Simulation summary

Q: What does r2SCAN+D3(BJ) give for O substituting for F in CuRhF6 (P-31c) (2.78% O)?
A: The net spin moment of the cell is 13 μB and the largest spin moment on one atom is 1.015 μB.

Task: estimate the PBEsol result for the neutral point defect Ca<sub>Cr</sub> in CrCaP<sub>2</sub>O<sub>7</sub> (P-1) (44-atom supercell) (remark: not the ground state).
Answer: net spin moment of the cell 12 μB and largest spin moment on one atom 3.187 μB

Task: estimate the PBEsol result for the point defect Se<sub>P</sub> in Ca<sub>3</sub>BPO<sub>3</sub> (P6<sub>3</sub>/mmc) (on 1 of 6 sublattice sites) (remark: doubtful: the moment doesn't fit the electron count, so bands are partly filled on this k-mesh).
Answer: net spin moment of the cell 0.889 μB and largest spin moment on one atom 0.026 μB

Task: estimate the B3PW91 result for a neutral Ti vacancy in Zr2TiS6 (P-3m1) (36-atom cell) (remark: doubtful).
Answer: net spin moment of the cell 0.500 μB and largest spin moment on one atom 0.074 μB

Q: What does r²SCAN give for a neutral Ni vacancy in Co2PdNi (P-6m2) (36-atom cell) (remark: doubtful)?
A: The net spin moment of the cell is 43.98 μB.

Task: estimate the HSE06 result for the neutral point defect V<sub>Al</sub> (next to 1 P and 3 Sb) in AlGaPSb (P3m1) (48-atom supercell) (remark: doubtful).
Answer: net spin moment of the cell 0.500 μB and largest spin moment on one atom 0.029 μB

Q: What does PBEsol give for the point defect P<sub>O</sub> in Gd<sub>2</sub>CaO<sub>4</sub> (Fd-3m) (on 1 of 16 sublattice sites)?
A: The net spin moment of the cell is 57 μB and the largest spin moment on one atom is 6.856 μB.

Task: estimate the r²SCAN result for a neutral H vacancy (site 2 of 2) in Li3RhH4 (Cmcm) (48-atom cell).
Answer: net spin moment of the cell 1 μB